Simulation summary

| Crystal | Space group | System | Method | Result | observed |
|---|---|---|---|---|---|
| hexagonal europium fluoride (Eu3F7) | P6_3/m | - | r2SCAN | density ρ 5.79 g/cm³; formation energy with respect to competing phases 48 meV/atom; cohesive energy 5.43 eV atom⁻¹; DOS at the Fermi level 1.48 per eV per atom | - |
| tetragonal zirconium sulfide (Zr21S8) | I4/m | - | r2SCAN | density ρ 6.28 g/cm³; formation energy with respect to competing phases 12 meV/atom; cohesive energy 5.96 eV atom⁻¹; DOS at the Fermi level 0.72 per eV per atom | - |
| triclinic Mg3Ag2Li3Na4Te8 | P1 | - | r2SCAN | density ρ 4.16 g/cm³; formation energy with respect to competing phases 33 meV/atom; cohesive energy 2.84 eV atom⁻¹ | - |
| Pb2YSbO6 | C2/c | - | r2SCAN | density ρ 8.27 g/cm³; formation energy with respect to competing phases 10 meV/atom; cohesive energy 4.98 eV atom⁻¹ | - |
| triclinic V15IrIn15AsO64 | P1 | - | r2SCAN | density ρ 5.95 g/cm³; formation energy with respect to competing phases 57 meV/atom; cohesive energy 5.25 eV atom⁻¹ | - |
| tetragonal vanadium tungsten antimonide (VWSb) | P4/nmm | - | r2SCAN | density ρ 10.40 g/cm³; formation energy with respect to competing phases 131 meV/atom; cohesive energy 5.11 eV atom⁻¹; DOS at the Fermi level 0.45 per eV per atom | - |
| triclinic intermetallic Pd3Au3Zn2Al4 | P1 | - | r2SCAN | density ρ 10.52 g/cm³; formation energy with respect to competing phases 47 meV/atom; cohesive energy 3.88 eV atom⁻¹; DOS at the Fermi level 0.19 per eV per atom | - |
| orthorhombic CaFe2P2O9H | Pbam | - | r2SCAN+U | density ρ 3.59 g/cm³; formation energy with respect to competing phases -5 meV/atom | density 3.615 g/cm³ (melonjosephite, X-ray cell) |
| antiperovskite InNi3N | - | - | r2SCAN | density ρ 8.92 g/cm³; formation energy with respect to competing phases -34 meV/atom; DOS at the Fermi level 0.30 per eV per atom | - |
| hexagonal molybdenum gallium germanide (MoGaGe) | P6_122 | - | r2SCAN | density ρ 8.78 g/cm³; formation energy with respect to competing phases 35 meV/atom; cohesive energy 4.25 eV atom⁻¹; DOS at the Fermi level 0.64 per eV per atom | - |
| rhombohedral manganese iron gold nitride (Mn3Fe10Au3N14) | R-3m | - | r2SCAN | density ρ 7.68 g/cm³; formation energy with respect to competing phases 107 meV/atom; cohesive energy 4.57 eV atom⁻¹; DOS at the Fermi level 0.29 per eV per atom | - |
| tetragonal CrB | I41/amd | - | r2SCAN | density ρ 6.33 g/cm³; formation energy with respect to competing phases -60 meV/atom; cohesive energy 5.26 eV atom⁻¹; DOS at the Fermi level 0.47 per eV per atom | density 6.14 g/cm³ (tetragonal) |
| Ba2Pt | R-3m | - | rev-vdW-DF2 | density ρ 5.99 g/cm³; DOS at the Fermi level 0.423 per eV per atom | - |
| triclinic cobalt titanium oxide (CoTi3O7) | P-1 | - | r2SCAN | density ρ 4.56 g/cm³; formation energy with respect to competing phases 22 meV/atom; cohesive energy 6.43 eV atom⁻¹ | - |
| tetragonal zirconium antimonide (Zr3Sb) | P4/mmm | spin-unpolarized | r2SCAN | density ρ 7.18 g/cm³; cohesive energy 5.42 eV atom⁻¹; DOS at the Fermi level 0.967 per eV per atom | - |
| Zr36Au16C18PS | Pm | - | r2SCAN | density ρ 9.17 g/cm³; formation energy with respect to competing phases 87 meV/atom; cohesive energy 6.41 eV atom⁻¹; DOS at the Fermi level 0.68 per eV per atom | - |
| In2Se3 | P21/c | - | r2SCAN+rVV10 | density ρ 5.87 g/cm³; formation energy with respect to competing phases 5 meV/atom; cohesive energy 3.35 eV atom⁻¹ | In2Se3 (hexagonal): density 5.8 g/cm³ (298 K); In2Se3 (phase not stated): cohesive energy 3.05 eV per atom (heats of formation) |
| tetragonal CaBa2O2I2 | I4/mmm | - | r2SCAN | density ρ 5.10 g/cm³; formation energy with respect to competing phases 84 meV/atom; cohesive energy 4.65 eV atom⁻¹ | - |
| triclinic lanthanum bismuth oxide (La2Bi4O9) | P-1 | - | r2SCAN | density ρ 7.89 g/cm³; cohesive energy 4.94 eV atom⁻¹ | - |
| monoclinic Cd31CmPTe23S8 | Cm | - | r2SCAN+rVV10 | density ρ 5.66 g/cm³; formation energy with respect to competing phases 36 meV/atom; cohesive energy 2.64 eV atom⁻¹ | - |
| monoclinic BeHg15Ag8GdB7Se32 | P2 | - | r2SCAN+rVV10 | density ρ 7.28 g/cm³; formation energy with respect to competing phases 67 meV/atom; cohesive energy 2.98 eV atom⁻¹ | - |
| RbCa2Ta3O10 | P21/c | - | r2SCAN | density ρ 6.45 g/cm³; formation energy with respect to competing phases -2 meV/atom; cohesive energy 6.76 eV atom⁻¹ | - |
| trigonal Re12B18H | P31m | spin-unpolarized | r2SCAN | density ρ 13.80 g/cm³; cohesive energy 6.96 eV atom⁻¹; DOS at the Fermi level 0.273 per eV per atom | - |
| trigonal Ti2Zn3Se3S4 | P-3 | - | r2SCAN | density ρ 3.95 g/cm³; formation energy with respect to competing phases 72 meV/atom; cohesive energy 3.86 eV atom⁻¹ | - |
| tetragonal iridium silicide (Ir3Si) | P4/mbm | - | r2SCAN | density ρ 18.35 g/cm³; formation energy with respect to competing phases 38 meV/atom; cohesive energy 6.87 eV atom⁻¹; DOS at the Fermi level 0.31 per eV per atom | Ir3Si (I4/mcm): density 18.511 g/cm³ (X-ray) |
| trigonal scandium thorium nitride (Sc8ThN9) | P-31m | - | r2SCAN | density ρ 5.45 g/cm³; formation energy with respect to competing phases 66 meV/atom; cohesive energy 6.58 eV atom⁻¹; DOS at the Fermi level 0.11 per eV per atom | - |
| orthorhombic cesium bismuth oxide (CsBiO2) | Pbcm | - | r2SCAN+rVV10 | density ρ 6.50 g/cm³; cohesive energy 3.72 eV atom⁻¹ | - |
| monoclinic tantalum gallium silicide (Ta3GaSi5) | C2 | - | r2SCAN | density ρ 9.45 g/cm³; formation energy with respect to competing phases 13 meV/atom; cohesive energy 5.98 eV atom⁻¹; DOS at the Fermi level 0.18 per eV per atom | - |
| rhombohedral Ga3Tl2Li3K4F18 | R-3m | - | r2SCAN | density ρ 4.78 g/cm³; formation energy with respect to competing phases 10 meV/atom; cohesive energy 4.16 eV atom⁻¹ | - |
| trigonal sulfur | P3_221 | - | r2SCAN+rVV10 | density ρ 2.24 g/cm³; formation energy with respect to competing phases 22 meV/atom; cohesive energy 3.03 eV atom⁻¹ | S (Fddd): cohesive energy 2.86 eV per atom; S (S8 molecular solid, Fddd): density 2.07 g/cm³ (298 K) |
| type-I clathrate Ge15P8Te4 | - | - | PBEsol | density ρ 5.58 g/cm³; formation energy with respect to competing phases 24 meV/atom | - |
| Mg2CdAs2 | P42/nmc | no spin | r2SCAN | density ρ 4.27 g/cm³; cohesive energy 2.63 eV atom⁻¹ | - |